Compound & Space group & Theory & Remark & ΔE_rxn for Te(s) release [eV per Te atom] \\
\hline
CaGeTe₂ & Pm, monoclinic & r2SCAN+rVV10 & the crystal is unstable & -0.05 \\